First-principles data

3C-Ag, Mn_Ag, 1/27 substitution
functional: revPBE
remark: doubtful: the k-mesh, or the interpolation on it, may be too coarse
average DOS within approximately ±0.4 eV of the Fermi level: 0.299 states/eV per atom
degree of spin polarisation around EF: -6.53 %

Si2CGe [Pmn21], (100) surface, 5.1 Å film
functional: GGA-PBEsol
⟨dNN⟩: 1.997 Å
film thickness (nucleus to nucleus): 4.674 Å
smallest interatomic separation: 1.822 Å

rocksalt CdO, (110) slab, 11.7 Å thick film
functional: HSE
conduction band minimum below the vacuum level: 5.15 eV

GeBi2Te4 [R-3m, rhombohedral], 2D sheet, number of layers: 1
functional: HSE03
ionization potential (IP): 5.43 eV

Sc3C2F [P-3m1, trigonal]
functional: DFT-LDA
theoretical width of the largest electronic gap close to EF: 0.358 eV
theoretical energy separation between the highest filled and lowest empty states: 0.358 eV

Bi2Sb2SeS3Te2 [Pm, monoclinic]
functional: PBE+D3(BJ)
density ρ: 6.574 g/cm³
⟨dNN⟩: 2.801 Å
lattice parameter a: 7.101 Å
b-axis lattice constant: 4.099 Å
c: 9.762 Å
β (conventional cell): 104.0 degrees

white tin (Sn)
functional: GGA-PBEsol
average DOS within approximately ±0.4 eV of the Fermi level: 0.480 states/eV per atom

Li2VO3 [Cc, monoclinic], (010) slab, 8.5 Å thick film
functional: r²SCAN
magnetization M: 0.17 μB per atom

PbCdSe2 [R-3m]
functional: GGA-PBEsol
enthalpy of formation: -0.50 eV atom⁻¹

InGa3As2Sb2 [Pm, monoclinic], V_As^{0} (next to 3 Ga and 1 In), 32 atoms per supercell, pure elements as reference
functional: MACE-MPA-0 (machine-learned potential)
defect formation energy: 1.38 eV

Sc2PCl2I, sheet
functional: RPBE
ionization potential (IP): 4.76 eV

ScHf5 [P-62m, hexagonal], Nb_Sc, 1/6 substitution
functional: r²SCAN
remark: doubtful: it includes the strain energy of another functional's geometry
ΔE_sub: 0.56 eV

In2SeS [R3m, rhombohedral], I_S, 1/7 substitution
functional: revPBE+D3(BJ)
remark: doubtful: it includes the strain energy of another functional's geometry
ΔE_sub: 1.31 eV

BaTeO3 [P21/m, monoclinic]
functional: MACE-MPA-0 (machine-learned potential)
enthalpy of formation: -2.11 eV atom⁻¹

Al6P4AsSb [Cm, monoclinic], Se_P (site 2 of 4), 1/12 substitution
functional: PET-OMat-S+D3(BJ) (machine-learned potential)
ΔE_sub: -0.01 eV

FePdSnPb3 [C2]
functional: SevenNet-0 (machine-learned potential)
average volume per atom: 23.0 Å³ per atom

MoSTe [P3m1, trigonal]
functional: rev-vdW-DF2
average DOS within approximately ±0.4 eV of the Fermi level: 0.117 states/eV per atom

Pd2TeSeS2 [P21, monoclinic]
functional: GGA-PBEsol
average distance from Se to its 3 nearest neighbors: 2.408 Å
average distance from Te to its 3 nearest neighbors: 2.528 Å

TaSe2, 2D sheet
functional: r²SCAN
average DOS within approximately ±0.4 eV of the Fermi level: 0.485 states/eV per atom

TiSi, (010) film, about 10 Å thick, with Hf for the outermost Ti
functional: WC
average DOS within approximately ±0.2 eV of the Fermi level: 0.572 states/eV per atom

Co3Ge2SeS [R3m, rhombohedral]
functional: r²SCAN
remark: doubtful: it includes the strain energy of another functional's geometry
E_mix (ref. Co3Ge2Se2 and Co3Ge2S2, both R-3m): 7.332 meV per atom

PbGe3 [P-4m2, tetragonal], V_Ge^{0} (next to 4 Ge), supercell of 32 atoms
functional: PBE+rVV10L
average DOS within approximately ±0.4 eV of the Fermi level: 0.361 states/eV per atom

AlIn5Ga2N6As2 [Imm2, orthorhombic]
functional: PET-OMat-S (machine-learned potential)
longitudinal sound speed in the polycrystalline material: 5.195 km s⁻¹
polycrystalline transverse sound velocity: 2.786 km s⁻¹
ΘD (elastic): 360.2 K

Si4Ge2CSn [P3m1]
functional: GFN1-xTB (tight binding)
remark: doubtful: the cell and its end members may not have kept one structure
E_mix (ref. Si4Ge3Sn and Si4C3Sn, both P3m1): 153.0 meV per atom